{"formula": "SrMgAg2In2", "sg": "P-3m1", "case": "(11-20) surface, 9.4 Å film", "xc": "WC", "remark": "doubtful", "density of states within about 0.2 eV of the Fermi level [states/eV per atom]": 0.567}
{"formula": "Ba3Mg2Zn", "sg": "P4/mmm", "xc": "HSEsol", "density of states within about 0.2 eV of the Fermi level [states/eV per atom]": 0.710}